Simulation summary

Within r²SCAN, an yttrium–oxygen divacancy in cubic Y2O3 (remark: the host may rearrange around v_O–v_Y(+2)) is found to have a (−1/+2) charge transition level above the VBM of 0.56 eV. A H interstitial defect in Sc2TeO6 (P42/mnm, no. 136) was studied in DD-RSH-CAM, where its (−1/+1) charge transition level above the VBM equals 4.21 eV and its (−1/+1) charge transition level below the CBM equals 1.75 eV. The (1 0 0) face of Co2(OH)3Cl (C2/m, no. 12) (terminated by O2H2 over 2 Co and, on the other side, terminated by Cl over OH) was studied in r²SCAN+U, where its average surface energy equals 0.46 J/m^2, its occupied surface-state energy referenced to the valence band top equals 0.14 eV, its depth of empty surface states below the conduction band minimum equals 0.22 eV and its average tensile surface stress (τ11 + τ22)/2 equals 0.7 N/m. The (0 0 1) face of NbWSeS3 (Pm, no. 6) (terminated by S over S and NbW) was studied in r²SCAN+rVV10, where its vacuum work function equals 6.1 eV.